DFT results

| compound | symmetry | theory | calculated band gap [eV] | expt. |
|---|---|---|---|---|
| triclinic ordered Hf0.7Ti0.3O2 | P-1 | HSE | 4.61 | - |
| monoclinic Fe2AsS3 | Pm | r²SCAN | 0.00 | - |
| orthorhombic HfFeH3 | Cmcm | r²SCAN | 0.16 | - |
| cubic UAs2 | Fm-3m | GGA-PBE | 0.00 | UAs2 (P4/nmm): band gap 0 eV (a metal, no gap) |
| beta-Nb2N | P-31m | r2SCAN+rVV10 | 0.00 | Nb2N (phase not stated): band gap 0 eV (a metal, no gap) |
| rhombohedral CsBiBr6 | R-3 | r2SCAN+rVV10 | 0.23 | - |
| trigonal CaI2 | P-3m1 | HSE | 4.48 | band gap 6.0 eV |
| Na2CrMoS4 | P2/c | r²SCAN | 1.11 | - |